Calculated properties

* AmMgH4 (Cmc21): DFT-r2SCAN J$_s$ 1.20 T, spin polarisation P(E$_F$) 100 %
* B$_2$K$_2$O$_6$U (R$\bar{3}$m): r²SCAN+U abs(C$_Q$) for B 2.63 MHz, B NQR frequency ν$_{NQR}$ (highest line) 1.31 MHz, V$_{zz}$ at the O nucleus -5.82 ×10²¹ V/m², asymmetry parameter of the electric field gradient at O 0.77, abs(C$_Q$) for O 3.60 MHz, O NQR frequency ν$_{NQR}$ (highest line) 0.990 MHz